DFT results

Within r²SCAN+rVV10, EtI adsorbed on Ru(0001), with a full layer of H in fcc hollows (coverage 0.99 per nm², intact) is found to have a total Bader charge summed over the adsorbate atoms, net of nuclear charge of 0.03 e and a work function change upon adsorption of -0.21 eV.